Calculated properties

GW (G₀W₀@r2SCAN) gives orthorhombic Cd2Mg3S3Se2 (Imm2) a theoretical band gap of 3.21 eV.
r2SCAN predicts that Li2CrI4 (C2/m) has a theoretical band gap of 0.69 eV.
PBEsol gives monoclinic In2AlPAs2 (Pm) (-1% uniaxial deformation along [001]) a theoretical band gap of 0.47 eV.
HISS gives monoclinic NbTa2W8 (C2/m) a theoretical band gap of 0.00 eV.